Computed values

Crystal; Case; Functional; Remark; Peak normal stress σ_max in an ab initio tensile test [GPa]
a perfect crystal of fcc Cu; pulled normal to (113) at 0 K with the lateral lattice held and no shear, in its smallest cell, which allows no slip; RPBE; not checked against measurements; 17.5